trigonal CrScTeO₆ (space group No. 163)
functional: r2SCAN+U
net magnetic moment μ: 0.00 μB per atom

trigonal GaRe₂Zr₃ (space group No. 164)
functional: Meep, on r2SCAN
wire grid polarizer contrast ratio at 365 nm: 43.2 dB
TM transmittance of the wire-grid polarizer at 365 nm: 63 %

tetragonal RhFe₄Ge (space group No. 123), j: 1.4, double counting: fixed, bands: r2scan, kelvin: 600
functional: r2SCAN+DMFT at 600 K with J = 1.4 eV and a fixed double counting
sensitivity of the electrical resistivity to a factor-of-ten decrease in the assumed scattering rate: 1 %
thermoelectric power factor S²σ of the paramagnetic phase at 600 K from DMFT: 0.1 μW/(cm K²)
paramagnetic-state electron thermal conductivity at 600 K from dynamical mean-field theory: 10.2 W/m-K

hexagonal GaV₂C (space group No. 194)
functional: r2SCAN
r2SCAN electron-phonon resistivity at 300 K in the lowest-resistivity direction: 17.50 micro-ohm cm